Simulation summary

At the HSE03 level, Ti<sub>4</sub>SnTe<sub>8</sub> (space group I-4m2, tetragonal) shows a maximum spin magnetic moment on a single atom of 0.909 Bohr magnetons. According to N12, UCaLiF8 (space group I-4, no. 82) has a maximum spin magnetic moment on a single atom of 1.015 Bohr magnetons. At the HSE06 level, a (010)-oriented SmSeO<sub>3</sub>Cl surface (space group Pnma, orthorhombic) (3.6 Å thick layer) shows a maximum spin magnetic moment on a single atom of 4.880 Bohr magnetons. According to PBEsol+U, a (001)-oriented iron vanadate-IV surface (9.5 Å thick layer) (remark: not the ground state) has a maximum spin magnetic moment on a single atom of 4.186 Bohr magnetons.